Formula & Symmetry & Functional & V/N [Å^3/atom] \\
\hline
Gd₂Pd₄Si₃Ge & Amm2 & HISS & 17.4 \\